{"compound": "freestanding nanosheet of polar Pmn2_1-phase HfO2 with (010) faces and 6 cation layers", "system": "indexed on a 3.4 × 5.1 × 3.8 Å cell, with 2 H2O taken up on each face per 26 Å² cell", "method": "PBEsol on r2SCAN+rVV10 geometries", "remark": "not checked against measurements", "E − E_ref (ref.: bulk monoclinic P21/c with isolated H2O at 0 K) [meV per cation]": 94.5, "relative energy of the parent bulk polymorph, referenced to bulk monoclinic P21/c [meV per cation]": 115.1}